DFT results

HSEsol gives Bi incorporated on the Se sublattice in 1T-vanadium diselenide (1 in 18) (remark: doubtful: the cells may differ in a second way, such as a distortion that only some of them made, so their differences needn't come from the stated change) a total spin moment per cell of 11.76 μ_B and a maximum local spin moment of 1.639 μ_B.